GaMnNi₂ (Fm3̄m), under biaxial strain of +3% in the (111) plane / GGA-PBEsol / density of states within about 0.2 eV of the Fermi level: 0.696 states/eV per atom / mean Fermi velocity: 4.185 10⁵ m/s / spin polarisation near the Fermi level: -32.28 % / largest spin moment on one atom: 3.256 μB / energy relative to the unstrained cell: 23.92 meV/atom / mean in-plane stress, positive in tension: 10.35 GPa; vs experiment: unstrained GaMnNi2 (L2_1, Fm-3m): ordered moment = 2.74 μB (for Mn, extrapolated to 0 K, polarised neutron scattering)
ZrTiN2 (P4/mmm) / DFT-LDA / density of states within about 0.2 eV of the Fermi level: 0.422 states/eV per atom / mean Fermi velocity: 7.169 10⁵ m/s
MoNb₂TiN₄ (P3m1), under biaxial strain of -0.5% in the (112̄0) plane / revPBE / density of states within about 0.2 eV of the Fermi level: 0.401 states/eV per atom
tetragonal ZrH₂ / r²SCAN / density of states within about 0.2 eV of the Fermi level: 0.195 states/eV per atom / mean Fermi velocity: 4.712 10⁵ m/s
Mo₃W (R3̄m) / WC / density of states within about 0.2 eV of the Fermi level: 0.581 states/eV per atom / mean Fermi velocity: 7.496 10⁵ m/s
CoRu₂ (P3̄m1), with the lattice vectors of Ru₂Pt / GGA-PBEsol / density of states within about 0.2 eV of the Fermi level: 1.147 states/eV per atom / spin polarisation near the Fermi level: -13.89 % / largest spin moment on one atom: 1.725 μB / Drude plasma energy (mean over directions): 5.927 eV / Drude plasma energy (in the basal plane): 6.394 eV / Drude plasma energy (along c): 4.860 eV
TiMoN2 (P-3m1), at 7.5 GPa / GGA-PBEsol / density of states within about 0.2 eV of the Fermi level: 0.254 states/eV per atom
Al₂RhNi (P4/mmm), at 12 GPa / GGA-PBE / density of states within about 0.2 eV of the Fermi level: 0.392 states/eV per atom
Pt₂SSe₃ (Cm) / optB88-vdW / density of states within about 0.2 eV of the Fermi level: 0.195 states/eV per atom
FeN (Fm-3m), on the lattice of VN / GGA-PBE / density of states within about 0.2 eV of the Fermi level: 1.178 states/eV per atom / mean Fermi velocity: 3.251 10⁵ m/s / spin polarisation near the Fermi level: -49.38 % / largest spin moment on one atom: 2.297 μB
Ti3ScN (Pm-3m), at 1.5 GPa / GGA-PBEsol / density of states within about 0.2 eV of the Fermi level: 1.103 states/eV per atom
Ru₃AgPt (R3m) / DFT-LDA / density of states within about 0.2 eV of the Fermi level: 1.031 states/eV per atom
MnCdO₂ (R3̄m), under biaxial strain of -1.2% in the (0001) plane / AM05 (remark: doubtful) / density of states within about 0.2 eV of the Fermi level: 0.180 states/eV per atom / spin polarisation near the Fermi level: 84.26 %
CuInO2 (P4mm), at 4 GPa / GGA-PBE / density of states within about 0.2 eV of the Fermi level: 0.296 states/eV per atom / mean Fermi velocity: 5.628 10⁵ m/s
AlCd₃ (P6̄m2), with the lattice vectors of In₃Al / revPBE (remark: doubtful) / density of states within about 0.2 eV of the Fermi level: 0.384 states/eV per atom / mean Fermi velocity: 11.24 10⁵ m/s
ZrHf (P6̄m2) / WC / density of states within about 0.2 eV of the Fermi level: 0.910 states/eV per atom / mean Fermi velocity: 3.109 10⁵ m/s
TaTiSi₂ (P6̄m2) / GGA-PBE / density of states within about 0.2 eV of the Fermi level: 0.455 states/eV per atom / mean Fermi velocity: 6.336 10⁵ m/s
VCoS₄ (Cmmm) / TPSS / density of states within about 0.2 eV of the Fermi level: 0.607 states/eV per atom
NiCoFe (Imm2), +1% uniaxial deformation along [010], cell otherwise fixed / GGA-PBEsol / density of states within about 0.2 eV of the Fermi level: 1.119 states/eV per atom / mean Fermi velocity: 2.496 10⁵ m/s / spin polarisation near the Fermi level: -67.40 % / largest spin moment on one atom: 2.526 μB / energy relative to the unstrained cell: 1.003 meV/atom / uniaxial stress, positive in tension: 2.916 GPa
CaGeSe3, sheet / PBEsol+D3(BJ) / density of states within about 0.2 eV of the Fermi level: 0.738 states/eV per atom
PbSiGe₂ (Pmm2), +3% [100] uniaxial strain / LAK (remark: doubtful) / density of states within about 0.2 eV of the Fermi level: 0.044 states/eV per atom
TiZrRu₂N₄ (Cmmm), at 2 GPa / GGA-PBE / density of states within about 0.2 eV of the Fermi level: 0.650 states/eV per atom / spin polarisation near the Fermi level: -29.03 % / largest spin moment on one atom: 0.431 μB
InAuSTe (R3m) / GGA-PBE / density of states within about 0.2 eV of the Fermi level: 0.080 states/eV per atom
ZrN (Fm3̄m), with the lattice vectors of TiN / vdW-DF-cx / density of states within about 0.2 eV of the Fermi level: 0.256 states/eV per atom / mean Fermi velocity: 12.39 10⁵ m/s / shear modulus (Hill average): 255.0 GPa / Young's modulus (Hill average): 675.7 GPa / elastic constant C11: 1465 GPa / elastic constant C12: 231.6 GPa; vs experiment: unstrained ZrN (cubic rocksalt, Fm-3m): shear modulus = 157 GPa; unstrained ZrN (fcc, Fm-3m): Young's modulus = 510 GPa
Al₂Mg₂Sr (Cm) / GGA-PBEsol / density of states within about 0.2 eV of the Fermi level: 0.420 states/eV per atom
ReMoS₃Se (P3m1) / PBE+D3(BJ) / density of states within about 0.2 eV of the Fermi level: 0.489 states/eV per atom / spin polarisation near the Fermi level: 17.51 % / largest spin moment on one atom: 0.422 μB
Ag3In3N2Bi2 (P4mm) / r²SCAN / density of states within about 0.2 eV of the Fermi level: 0.362 states/eV per atom
TiCo₂RuSi₄ (R3̄m), with the lattice vectors of RuCo₂NiSi₄ / BLYP / density of states within about 0.2 eV of the Fermi level: 0.651 states/eV per atom
VSe₂, sheet, with the lattice vectors of VS₂ / WC (remark: doubtful) / density of states within about 0.2 eV of the Fermi level: 0.760 states/eV per atom
WReO6 (P4/mmm), at 12 GPa / GGA-PBEsol / density of states within about 0.2 eV of the Fermi level: 0.160 states/eV per atom
Sr2HfFeO6 (Fm-3m), +0.8% biaxial strain in the (001) plane / AM05 / density of states within about 0.2 eV of the Fermi level: 0.380 states/eV per atom / spin polarisation near the Fermi level: -99.74 % / largest spin moment on one atom: 1.709 μB
PrAgH₂ (P3̄m1), at 1.5 GPa / r²SCAN / density of states within about 0.2 eV of the Fermi level: 0.370 states/eV per atom / mean Fermi velocity: 1.589 10⁵ m/s / spin polarisation near the Fermi level: 66.57 % / largest spin moment on one atom: 1.885 μB